Computed values

isolated Al adatom on the bare InAs(110) surface by transition-state theory on HSE06//r²SCAN+rVV10 with r²SCAN+rVV10's prefactor (remark: the same calculation in r2SCAN+rVV10 missed its lab check on barriers; the adatom is metastable, as it's lower once it enters or rearranges the surface; the program warned about an electronic state) => surface-diffusion hop rate per path, second-lowest-barrier direction, 25 °C 430 s⁻¹, surface-diffusion hop rate per path, second-lowest-barrier direction, 100 °C 47000 s⁻¹, surface-diffusion hop rate per path, second-lowest-barrier direction, 250 °C 9.8e+06 s⁻¹, surface-diffusion hop rate per path, second-lowest-barrier direction, 400 °C 1.9e+08 s⁻¹
monoclinic HfO2 (P21/c), Tc on Hf's site, charge +1, spin 1, about C1 symmetry, nucleus: O with 1 Tc at 2.13 Å, 3 Hf at 2.19 to 2.27 Å and 2 O at 2.42 to 2.44 Å, 2.13 Å from the atom with the most spin by r²SCAN on HSE06 geometries (remark: in a test radical the isotropic part was over 25% off the all-electron value) => a_iso(¹⁷O) 0.46 MHz, uniaxial hyperfine constant b of the oxygen-17 nucleus (A∥ = a + 2b) 3.04 MHz
amorphous In-Zn oxide (In:Zn = 1:5), O atom (bonded to 1 In and 3 Zn at 1.96 to 2.22 Å), defect-free, quenched sample 6 by LAK on r²SCAN geometries (remark: such values missed their lab check; a learned potential made the glass) => ¹⁷O QCC (C_Q) 2.73 MHz
ordered Mg0.25Zn0.75Se (P-43m, cubic), selenium-site antimony (Sb(Se)), atomically ordered alloy by r2SCAN (remark: the spin is unsure) => unpaired-spin count for q = +4 1, unpaired-spin count for q = +3 0.0, unpaired-spin count for q = 0 1, unpaired-spin count for q = -1 0.0, μ_Sb in the PAW sphere at defect charge state q = +4 0.32 μB, μ_Sb in the PAW sphere at defect charge state q = 0 0.28 μB
gallium nitride GaN, pair made of gallium-site calcium and nitrogen-site phosphorus (Ca(Ga)–P(N)), charge 0, spin 1/2, about C3v symmetry, nucleus: Ca with 4 N at 2.18 to 2.58 Å and 1 P at 2.61 Å, part of the defect, 2.61 Å from the atom with the most spin by HSE06 (remark: the isotropic part lacks core polarization) => smallest principal ⁴³Ca hyperfine interaction constant by absolute value -16.2 MHz, principal ⁴³Ca hyperfine coupling of middle magnitude -16.2 MHz, ⁴³Ca principal hyperfine constant A_3 (largest in magnitude) -33.4 MHz
HfSiO4 (I41/amd), F on O's site next to Y on Hf's site, charge +1, spin 1/2, about Cs symmetry, nucleus: O with 1 Si at 1.61 Å, 1 Y at 2.20 Å and 1 Hf at 2.23 Å, 2.98 Å from the atom with the most spin, mean of 2 alike by PBEsol on HSE06 geometries => a_iso(¹⁷O) -1.89 MHz, uniaxial hyperfine constant b of the oxygen-17 nucleus (A∥ = a + 2b) -5.47 MHz, Voronoi atomic spin population ρ 0.035 electrons
diamond cubic Si (Fd-3m), S on Si's site next to interstitial N, charge 0, spin 1/2, about Cs symmetry, nucleus: Si with 1 S at 2.34 Å and 3 Si at 2.34 to 2.36 Å, with the most spin, mean of 2 alike by r²SCAN on HSE06 geometries (remark: the cell is far too small for this state) => Voronoi atomic spin population ρ 0.087 electrons
2H-WSe2 (P63/mmc), Re on W's site next to interstitial H, 2H polytype, at the measured lattice, charge 0, atom: W with 1 H at 1.81 Å and 6 Se at 2.52 to 2.58 Å, 1.8 Å from the defect by PBEsol ΔSCF on r²SCAN geometries (remark: such values missed their lab check, which had only other elements) => W 4f binding energy shift with respect to the pristine bulk 0.13 eV